Simulation summary

Task: estimate the r²SCAN + spin-orbit coupling result for Ge1 Se1 (space group R-3m, #166) (remark: The undoped crystal's own electrons and holes change the coefficient by 10 μV/K or more up to 10¹⁹ per cm³ at 300 K, up to 10²⁰ at 600 K and up to 10²⁰ at 900 K, and the second set's often at heavier doping and lower temperature too. Those values, of which some even have their sign reversed, hang on the gap, and on giving electrons and holes the same relaxation time. r2SCAN usually makes a gap too narrow. HSE06 gives these bands a gap of 0.19 eV).
Answer: intrinsic S at 300 K -104 μV K⁻¹, intrinsic S at 600 K -89 μV K⁻¹ and intrinsic S at 900 K -81 μV K⁻¹

Task: estimate the r²SCAN + spin-orbit coupling result for Ga1 In1 Mg1 Te4 (space group I-4, #82).
Answer: intrinsic Saa(900 K) -157 μV K⁻¹ and Sc (undoped, 900 K) 192 μV K⁻¹

Task: estimate the HSE06 + spin-orbit coupling result for AgHg2GaS4 (space group I-42m).
Answer: intrinsic Saa(900 K) -508 μV K⁻¹ and Sc (undoped, 900 K) -511 μV K⁻¹

Task: estimate the r²SCAN + spin-orbit coupling result for BaYAuTeSe2 (space group Cmcm) (remark: The undoped crystal's own electrons and holes change the coefficient by 10 μV/K or more up to 10¹⁸ per cm³ at 900 K, and the second set's often at heavier doping and lower temperature too. Those values hang on the gap, and on giving electrons and holes the same relaxation time. r2SCAN usually makes a gap too narrow. HSE06 gives these bands a gap of 1.43 eV).
Answer: intrinsic Saa(600 K) 128 μV K⁻¹, intrinsic Saa(900 K) 30 μV K⁻¹, thermoelectric power of the undoped crystal parallel to the b axis at 600 K -907 μV K⁻¹, thermoelectric power of the undoped crystal parallel to the b axis at 900 K -682 μV K⁻¹, Sc (undoped, 600 K) 506 μV K⁻¹ and Sc (undoped, 900 K) 357 μV K⁻¹